Ru(0001), with a quarter layer of O in hcp hollows (2×2), N atom (in C6H18HfN3; bonded to 2 C and Hf, and to Ru of the surface) of the adsorbed product of the step Hf(NMe2)4 → Hf(NMe2)3* + NMe2*, coverage 0.99 per nm²
functional: RPBE ΔSCF on r²SCAN+rVV10 geometries
remark: its lab check passed, but had no case like this; the product may have lower forms
binding energy of the N 1s photoemission line (zero at the Fermi level, calibrated using one measured line): 398.25 eV

InGaZnO$_{4}$ in a low-density amorphous state at 4.75 g/cm³, O atom (bonded to 2 In, 1 Ga and 1 Zn; to 2 In and 1 Ga without the defect; 3.58 Å from the defect) at interstitial H (charge +1; as a hydroxyl; nearest metals In at 2.6 Å, In at 2.7 Å, Zn at 3.0 Å, Zn at 3.6 Å and Zn at 3.8 Å)
functional: LAK on r²SCAN geometries
remark: such values missed their lab check; a learned potential made the glass
¹⁷O NMR quadrupolar coupling parameter C_Q: -3.58 MHz

(0001) face of α-quartz (SiO$_{2}$), originally adsorbate-free and capped by Si-O-Si bridges, with 0.7 × 10¹⁴ O atoms/cm² each replaced by 2 Cl, 1.44 nm² cell
functional: r²SCAN+rVV10
number of severed backbonds in the slab cell: 0.0

gas-phase reaction ScH3 + NH3 → ScH2(NH2) + H2
functional: ωB97M-V//PBE0-D3(BJ) in PySCF
remark: not checked against measurements; the reactants first form a complex; the barrier from the reactants' complex may be much higher
apparent enthalpy barrier of the single step at 298 K, relative to infinitely separated reactants: -70.1 kJ/mol

EtSH adsorbed on bare Si(100), with buckled dimers (p(2×2)), coverage 0.85 per nm², intact
functional: ωB97M-V//r²SCAN+rVV10
remark: the same calculation in r2SCAN+rVV10 missed its lab check; at best metastable, as a reacted form is lower in r2SCAN+rVV10
binding energy to the surface (negative if bound): -1.42 eV

CsCl-type NiAl(110)–N–CsCl-type NiAl(110) junction with 3.4 N atoms per nm², listed from the bottom up, close-packed rows parallel
functional: r2SCAN
remark: this method missed its lab check; an idealized interface
work of separation at the weakest cut: 2.91 J m⁻²

substrate-free HfO$_{2}$ film 5 cation layers thick, cut parallel to the (111) plane of the cubic Fm-3m crystal, with 2 H2O taken up on each face per 44 Å² cell
functional: r²SCAN+rVV10
remark: not checked against measurements; the film left that phase as it relaxed, and what it became depends on the search
out-of-plane distance between metal-ion layers 1 and 2, numbered from each free surface and averaged over the two: 3.125 Å
out-of-plane distance between metal-ion layers 2 and 3, numbered from each free surface and averaged over the two: 3.058 Å

an O vacancy holding one H in amorphous In-Ga oxide (In:Ga = 2:1), Fermi level at the conduction band minimum, against ½O2 and ½H2
functional: r2SCAN
remark: a learned potential made the glass; not checked against measurements
std. dev. of formation energy over sites, q = +1: 0.33 eV